An ordered monolayer of the alkyne C14H26 (R-C≡CH → RCC* + ½ H2, R = dodecyl) on Au(111) (clean surface) (5.49 molecules per nm², 2 per cell) was studied in r2SCAN+rVV10 on rev-vdW-DF2 geometries (remark: not checked against measurements; without the herringbone reconstruction), where its monolayer formation energy per molecule from the uncoated substrate and the vapor (negative values favorable) equals -0.85 eV and its bare-substrate work function equals 5.28 eV.

An ordered monolayer of the phosphonic acid C6H7O3P (R-PO(OH)2 → RPO3H* + ½ H2, R = phenyl) on Re(0001) (clean surface) (4.36 molecules per nm², 2 per cell) was studied in BEEF-vdW on rev-vdW-DF2 geometries (remark: not checked against measurements), where its monolayer formation energy per molecule from the uncoated substrate and the vapor (negative values favorable) equals -1.97 eV and its bare-substrate work function equals 5.23 eV.

Within r2SCAN+rVV10 on rev-vdW-DF2 geometries, an ordered monolayer of the carboxylic acid C7H5F9O2 (R-COOH → RCOO* + ½ H2, R = 1H,1H,2H,2H-perfluorohexyl) on bare (110) surface of NiAl (2.47 molecules per nm², 2 per cell) (remark: not checked against measurements) is found to have a monolayer formation energy per molecule from the uncoated substrate and the vapor (negative values favorable) of -1.95 eV and a bare-substrate work function of 4.85 eV.

Within BEEF-vdW on rev-vdW-DF2 geometries, an ordered monolayer of the alcohol C12H26O (R-OH → RO* + ½ H2, R = dodecyl) on Cu(100) (clean surface) (5.26 molecules per nm², 2 per cell) (remark: not checked against measurements) is found to have a monolayer formation energy per molecule from the uncoated substrate and the vapor (negative values favorable) of -0.75 eV and a bare-substrate work function of 4.74 eV.

An ordered monolayer of the thiol C11H25NS (R-SH → RS* + ½ H2, R = 11-aminoundecyl) on Mo(110) (clean surface) (3.58 molecules per nm², 1 per cell) was studied in r2SCAN+rVV10 on rev-vdW-DF2 geometries (remark: not checked against measurements), where its monolayer formation energy per molecule from the uncoated substrate and the vapor (negative values favorable) equals -3.66 eV and its bare-substrate work function equals 4.76 eV.

An ordered monolayer of the amine C18H39N (R-NH2 → RNH2*, R = octadecyl) on clean (1-102) facet of α-phase Al2O3 (4.11 molecules per nm², 1 per cell) was studied in rev-vdW-DF2 (remark: not checked against measurements), where its monolayer formation energy per molecule from the uncoated substrate and the vapor (negative values favorable) equals -3.22 eV and its reaction energy per unit area relative to the uncoated surface and gas-phase molecules (negative = favorable) equals -13.2 eV/nm².

An ordered monolayer of the phosphonic acid C7H9O3P (R-PO(OH)2 → RPO3H* + H*, R = benzyl, H* on a surface anion) on clean monoclinic HfO2(-111) (2.29 molecules per nm², 1 per cell) was studied in r2SCAN+rVV10 on rev-vdW-DF2 geometries (remark: not checked against measurements; protons moved, so the layer isn't quite the equation's product), where its monolayer formation energy per molecule from the uncoated substrate and the vapor (negative values favorable) equals -4.52 eV.

Within r2SCAN+rVV10 on rev-vdW-DF2 geometries, an ordered monolayer of the phosphonic acid C18H39O3P (R-PO(OH)2 → RPO3H* + H*, R = octadecyl, H* on a surface anion) on bare tetragonal SrTiO3(001), SrO-ended (3.3 molecules per nm², 1 per cell) (remark: not checked against measurements; protons moved, so the layer isn't quite the equation's product; includes a rearrangement of the surface) is found to have a monolayer formation energy per molecule from the uncoated substrate and the vapor (negative values favorable) of -4.80 eV.

Within r2SCAN+rVV10 on rev-vdW-DF2 geometries, an ordered monolayer of the phosphonic acid C4H11O3P (R-PO(OH)2 → RPO3H* + H*, R = butyl, H* on a surface anion) on bare (10-10) surface of GaN (4.06 molecules per nm², 2 per cell) (remark: not checked against measurements; protons moved, so the layer isn't quite the equation's product) is found to have a monolayer formation energy per molecule from the uncoated substrate and the vapor (negative values favorable) of -4.89 eV.

An ordered monolayer of the carboxylic acid C5H10O2 (R-COOH → RCOO* + ½ H2, R = butyl) on bare Ru(10-10) (4.36 molecules per nm², 1 per cell) was studied in rev-vdW-DF2 (remark: not checked against measurements), where its monolayer formation energy per molecule from the uncoated substrate and the vapor (negative values favorable) equals -2.08 eV, its reaction energy per unit area relative to the uncoated surface and gas-phase molecules (negative = favorable) equals -9.1 eV/nm² and its bare-substrate work function equals 5.10 eV.

Within rev-vdW-DF2, an ordered monolayer of the carboxylic acid C5H10O2 (R-COOH → RCOO* + H*, R = butyl, H* on a surface anion) on bare (10-10) surface of AlN (4.32 molecules per nm², 2 per cell) (remark: not checked against measurements) is found to have a monolayer formation energy per molecule from the uncoated substrate and the vapor (negative values favorable) of -4.23 eV and a reaction energy per unit area relative to the uncoated surface and gas-phase molecules (negative = favorable) of -18.3 eV/nm².

Within optB88-vdW on rev-vdW-DF2 geometries, an ordered monolayer of the sulfonic acid C6H6O3S (R-SO3H → RSO3* + H*, R = phenyl, H* on a surface anion) on bare rutile GeO2(110) (3.74 molecules per nm², 2 per cell) (remark: not checked against measurements; sensitive to the slab's thickness) is found to have a monolayer formation energy per molecule from the uncoated substrate and the vapor (negative values favorable) of -2.53 eV.

Within rev-vdW-DF2, an ordered monolayer of the carboxylic acid C13H10O2 (R-COOH → RCOO* + H*, R = biphenyl-4-yl, H* on a surface anion) on clean rutile TiO2(110) slab (5.23 molecules per nm², 2 per cell) (remark: not checked against measurements; sensitive to the slab's thickness; not every molecule is bonded to the surface; protons moved, so the layer isn't quite the equation's product) is found to have a monolayer formation energy per molecule from the uncoated substrate and the vapor (negative values favorable) of -2.01 eV and a reaction energy per unit area relative to the uncoated surface and gas-phase molecules (negative = favorable) of -10.5 eV/nm².

Within rev-vdW-DF2, an ordered monolayer of the sulfonic acid C18H38O3S (R-SO3H → RSO3* + H*, R = octadecyl, H* on a surface anion) on bare hexagonal La2O3(0001) (4.99 molecules per nm², 2 per cell) (remark: not checked against measurements; includes a rearrangement of the surface) is found to have a monolayer formation energy per molecule from the uncoated substrate and the vapor (negative values favorable) of -3.04 eV and a reaction energy per unit area relative to the uncoated surface and gas-phase molecules (negative = favorable) of -15.2 eV/nm².

An ordered monolayer of the phosphonic acid C18H39O3P (R-PO(OH)2 → RPO3* + H2, R = octadecyl) on Ag(111) (clean surface) (3.97 molecules per nm², 2 per cell) was studied in rev-vdW-DF2 (remark: not checked against measurements), where its monolayer formation energy per molecule from the uncoated substrate and the vapor (negative values favorable) equals -1.10 eV, its reaction energy per unit area relative to the uncoated surface and gas-phase molecules (negative = favorable) equals -4.4 eV/nm² and its bare-substrate work function equals 4.80 eV.

Within BEEF-vdW on rev-vdW-DF2 geometries, an ordered monolayer of the thiol C18H38S (R-SH → RS* + ½ H2, R = octadecyl) on Nb(110) (clean surface) (4.34 molecules per nm², 1 per cell) (remark: not checked against measurements) is found to have a monolayer formation energy per molecule from the uncoated substrate and the vapor (negative values favorable) of -3.73 eV and a bare-substrate work function of 4.68 eV.

Within optB88-vdW on rev-vdW-DF2 geometries, an ordered monolayer of the sulfonic acid C18H38O3S (R-SO3H → RSO3* + ½ H2, R = octadecyl) on W(110) (clean surface) (3.54 molecules per nm², 1 per cell) (remark: not checked against measurements) is found to have a monolayer formation energy per molecule from the uncoated substrate and the vapor (negative values favorable) of -4.52 eV.

An ordered monolayer of the amine C6H7N (R-NH2 → RNH2*, R = phenyl) on clean β-Ga2O3 (010) surface (4.37 molecules per nm², 3 per cell) was studied in r2SCAN+rVV10 on rev-vdW-DF2 geometries (remark: not checked against measurements; the uncoated surface has a lower, rebuilt form), where its monolayer formation energy per molecule from the uncoated substrate and the vapor (negative values favorable) equals -1.85 eV.

An ordered monolayer of the alcohol C18H38O (R-OH → RO* + ½ H2, R = octadecyl) on Co(0001) (clean surface) (3.81 molecules per nm², 1 per cell) was studied in BEEF-vdW on rev-vdW-DF2 geometries (remark: not checked against measurements), where its monolayer formation energy per molecule from the uncoated substrate and the vapor (negative values favorable) equals -1.76 eV and its bare-substrate work function equals 5.13 eV.

Within rev-vdW-DF2, an ordered monolayer of the thiol C12H23F3S (R-SH → RS* + H*, R = 12,12,12-trifluorododecyl, H* on a surface anion) on pristine (10-10) surface of wurtzite ZnO (3.98 molecules per nm², 2 per cell) (remark: not checked against measurements) is found to have a monolayer formation energy per molecule from the uncoated substrate and the vapor (negative values favorable) of -2.78 eV and a reaction energy per unit area relative to the uncoated surface and gas-phase molecules (negative = favorable) of -11.1 eV/nm².

Within BEEF-vdW on rev-vdW-DF2 geometries, an ordered monolayer of the amine C6H7N (R-NH2 → RNH2*, R = phenyl) on Ta(110) (clean surface) (3.72 molecules per nm², 2 per cell) (remark: not checked against measurements; a ring has leant over, and binds through its carbons) is found to have a monolayer formation energy per molecule from the uncoated substrate and the vapor (negative values favorable) of -1.00 eV.

Within optB88-vdW on rev-vdW-DF2 geometries, an ordered monolayer of the phosphonic acid C10H6F17O3P (R-PO(OH)2 → RPO3H* + ½ H2, R = 1H,1H,2H,2H-perfluorodecyl) on bare WC(0001), ending in W (2.73 molecules per nm², 1 per cell) (remark: not checked against measurements) is found to have a monolayer formation energy per molecule from the uncoated substrate and the vapor (negative values favorable) of -3.78 eV.

Within rev-vdW-DF2, an ordered monolayer of the aminosilane C8H21NSi (O-H* + R-SiMe2(NMe2) → O-SiMe2R* + HNMe2, R = butyl) on α-quartz SiO2(10-10) with 7.6 vicinal silanols per nm² (2.55 molecules per nm², 2 per cell) (remark: not checked against measurements) is found to have a monolayer formation energy per molecule from the uncoated substrate and the vapor (negative values favorable) of -0.90 eV and a reaction energy per unit area relative to the uncoated surface and gas-phase molecules (negative = favorable) of -2.3 eV/nm².

An ordered monolayer of the silanetriol C12H25F3O3Si (O-H* + R-Si(OH)3 → O-Si(OH)2R* + H2O, R = 12,12,12-trifluorododecyl) on hexagonal 4H-SiC(0001) with one OH per top-layer Si (3.49 molecules per nm², 2 per cell) was studied in BEEF-vdW on rev-vdW-DF2 geometries (remark: not checked against measurements; on the hexagonally stacked one of this polytype's two terraces; the silanes aren't cross-linked), where its monolayer formation energy per molecule from the uncoated substrate and the vapor (negative values favorable) equals -0.81 eV.

An ordered monolayer of the alkyne C14H26 (R-C≡CH → RCC* + ½ H2, R = dodecyl) on Al(111) (clean surface) (3.63 molecules per nm², 1 per cell) was studied in r2SCAN+rVV10 on rev-vdW-DF2 geometries (remark: not checked against measurements; a thicker slab binds a little more weakly), where its monolayer formation energy per molecule from the uncoated substrate and the vapor (negative values favorable) equals -1.46 eV.

An ordered monolayer of the aminosilane C11H19NSi (O-H* + R-SiMe2(NMe2) → O-SiMe2R* + HNMe2, R = benzyl) on β-Si3N4(0001) with 6.0 OH and 6.0 NH per nm² (2 molecules per nm², 1 per cell) was studied in rev-vdW-DF2 (remark: not checked against measurements; the uncoated surface has a lower, rebuilt form), where its monolayer formation energy per molecule from the uncoated substrate and the vapor (negative values favorable) equals -1.13 eV and its reaction energy per unit area relative to the uncoated surface and gas-phase molecules (negative = favorable) equals -2.3 eV/nm².

Within r2SCAN+rVV10 on rev-vdW-DF2 geometries, an ordered monolayer of the phosphonic acid C2H7O3P (R-PO(OH)2 → RPO3H* + ½ H2, R = ethyl) on bare (110) surface of RuAl (3.99 molecules per nm², 1 per cell) (remark: not checked against measurements; r2SCAN+rVV10's magnetism here may be an artefact) is found to have a monolayer formation energy per molecule from the uncoated substrate and the vapor (negative values favorable) of -2.20 eV and a bare-substrate work function of 4.81 eV.

An ordered monolayer of the phosphonic acid C12H27O3P (R-PO(OH)2 → RPO3H* + ½ H2, R = dodecyl) on bare TiC(100) (3.06 molecules per nm², 2 per cell) was studied in optB88-vdW on rev-vdW-DF2 geometries (remark: not checked against measurements), where its monolayer formation energy per molecule from the uncoated substrate and the vapor (negative values favorable) equals -3.17 eV.

Within BEEF-vdW on rev-vdW-DF2 geometries, an ordered monolayer of the amine C4H11N (R-NH2 → RNH2*, R = butyl) on Ir(111) (clean surface) (4.49 molecules per nm², 2 per cell) (remark: not checked against measurements; a thicker slab probably binds a little more strongly) is found to have a monolayer formation energy per molecule from the uncoated substrate and the vapor (negative values favorable) of -0.88 eV.

An ordered monolayer of the alkyne C20H38 (R-C≡CH → RCC* + ½ H2, R = octadecyl) on Pt(111) (clean surface) (3.75 molecules per nm², 1 per cell) was studied in r2SCAN+rVV10 on rev-vdW-DF2 geometries (remark: not checked against measurements), where its monolayer formation energy per molecule from the uncoated substrate and the vapor (negative values favorable) equals -3.02 eV and its bare-substrate work function equals 5.84 eV.

Within optB88-vdW on rev-vdW-DF2 geometries, an ordered monolayer of the amine C4H11N (R-NH2 → RNH2*, R = butyl) on clean β-Mo2N (001) surface (5.54 molecules per nm², 1 per cell) (remark: not checked against measurements; r2SCAN+rVV10's magnetism here may be an artefact; the uncoated surface has a lower, rebuilt form) is found to have a monolayer formation energy per molecule from the uncoated substrate and the vapor (negative values favorable) of -1.47 eV.

Within r2SCAN+rVV10 on rev-vdW-DF2 geometries, an ordered monolayer of the thiol C7H8S (R-SH → RS* + H*, R = benzyl, H* on a surface anion) on clean monoclinic ZrO2(-111) (4.51 molecules per nm², 2 per cell) (remark: not checked against measurements; protons moved, so the layer isn't quite the equation's product) is found to have a monolayer formation energy per molecule from the uncoated substrate and the vapor (negative values favorable) of -1.64 eV.